First-principles data

When the (001) surface of PdNiSi2 [P21/m] (17.8 Å film) is calculated with GGA-PBE, the work function Φ is 4.61 eV.
We ran HSE on a two-dimensional crystal of rhombohedral GeBiSbSe4 [#160] (2-layer) (remark: doubtful: the step to a band edge, which was taken from another method's bands, may not hold here) and found that its work function Φ is 4.88 eV.
We ran r2SCAN+rVV10 on a neutral tungsten-on-tellurium antisite defect (WTe) in a sheet of WSeTe (with +1.2% equibiaxial in-plane strain applied to a 36-atom cell) (remark: doubtful) and found that its work function Φ is 4.58 eV.
We ran GGA-PBE on the (110) tetragonal FeTi2Hf surface [#123] (6.3 Å thick film) (remark: doubtful) and found that its work function Φ is 4.11 eV.
When the (010) orthorhombic Co2Rh surface [#71] (5.4 Å thick film) is calculated with GGA-PBEsol, the work function Φ is 4.77 eV.
We ran r²SCAN on the (100) monoclinic ordered PdGe0.5Si0.5 surface [#4] (4.9 Å thick film) and found that its work function Φ is 4.53 eV.
We ran GGA-PBEsol on the (11-20) surface of In2CO [P3m1] (5.6 Å film) (remark: doubtful) and found that its work function Φ is 4.73 eV.
When the (111) fluorite-type CoSi2 surface (18.6 Å thick film) is calculated with DFT-LDA, the work function Φ is 5.29 eV. Experimentally, CoSi2 (Fm-3m) has a work function of 4.4 eV (approximate mid-value of reported values).
We ran PBE+D3(BJ) on a two-dimensional crystal of orthorhombic LaCeTe6 [#38] (2-layer) and found that its work function Φ is 4.79 eV.
When the (100) surface of ZrCuSiAs [P4/nmm] (5.5 Å film) is calculated with GGA-PBEsol, the work function Φ is 4.62 eV.
When the (0001) surface of Pt2Al3 [P-3m1] (5.2 Å film) is calculated with GGA-PBEsol, the work function Φ is 4.51 eV.
We ran GGA-PBEsol on the (100) monoclinic InCuF4 surface [#12] (13.7 Å thick film) and found that its work function Φ is 5.31 eV.
When the (10-10) trigonal NbMnP2 surface [#164] (11.5 Å thick film) is calculated with optB86b-vdW, the work function Φ is 5.10 eV.
We ran GGA-PBEsol on the (100) tetragonal NbSiAs surface [#129] (7.0 Å thick film) and found that its work function Φ is 4.54 eV.
When the (001) tetragonal NbWSi4 surface [#141] (4.0 Å thick film) is calculated with GGA-PBE, the work function Φ is 4.39 eV.
We ran RPBE on the (100) α-ZrSi surface [#62] (13.9 Å thick film) and found that its work function Φ is 2.48 eV.
When the (100) monoclinic SnCu2MgSe4 surface [#12] (12.6 Å thick film) is calculated with GGA-PBE, the work function Φ is 5.53 eV.
When the (001) tetragonal Nb5Sb4 surface [#87] (5.4 Å thick film) is calculated with GGA-PBE, the work function Φ is 4.42 eV.
When the (010) surface of TaNbAl6 [C2/m] (5.7 Å film) is calculated with r²SCAN, the work function Φ is 4.42 eV.
We ran GGA-PBE on the (100) surface of HfTi5N6 [C2/m] (19.4 Å film) and found that its work function Φ is 2.90 eV.
When the (110) half-Heusler ZnNiSb surface (6.2 Å thick film) is calculated with GGA-PBE, the work function Φ is 4.35 eV.
When a two-dimensional crystal of monoclinic ReW2S6 [#8] (layer number N = 1) is calculated with PBE+D3(BJ), the work function Φ is 4.01 eV.
We ran GGA-PBEsol on the (010) orthorhombic ordered W0.5Mo0.5 surface [#25] (15.6 Å thick film) and found that its work function Φ is 4.81 eV.
When the (11-20) trigonal PbGeSi4 surface [#156] (6.1 Å thick film) is calculated with GGA-PBE, the work function Φ is 4.48 eV.